tetragonal intermetallic CrIr$_{8}$ in No. 139, Cu on the Ir site (next to 1 Cr and 11 Ir), 1 of 24 replaced | PBEsol | substitution energy E$_{sub}$: 0.74 eV
Y3ScO in R-3m, C substituting for O, 1 in 7 | PBEsol | density of states N(E) averaged over approximately E$_{F}$ ± 0.4 eV: 1.185 states/eV per atom
trigonal InNO$_{2}$ in No. 152 | DD-RSH-CAM | computed band gap E$_{g}$: 2.24 eV
FeAuZn in P4/nmm, (001) surface, 9.5 Å film | HSE06 | net spin moment: 0.99 μB per atom
monoclinic lithium iron aluminum oxide LiFeAl$_{2}$O$_{6}$ in No. 12, Ru on the Fe site, 1 of 5 replaced | HSE06 (remark: not the ground state) | unit-cell edge length a: 4.856 Å | b-axis lattice constant: 8.434 Å | cell parameter along the c axis: 5.438 Å | avg. dopant–NN distance (6 neighbors): 1.933 Å | ΔV/V (per-atom volumes): 1.727 %
monoclinic copper gallium telluride CuGa$_{5}$Te$_{8}$ in No. 5 | HSE06 | computed largest eigenvalue gap in the neighborhood of the Fermi level: 0.850 eV | computed energy separation between the highest filled and lowest empty states: 0.850 eV
1T-VS2 in P-3m1, Sn substituting for S, 1 in 18 | LDA (remark: doubtful: it includes the strain energy of another functional's geometry) | substitution energy E$_{sub}$: 2.38 eV
trigonal intermetallic SrPtIn in No. 157, Cd on the In site, 1 of 9 replaced | HSE06 | substitution energy E$_{sub}$: 0.31 eV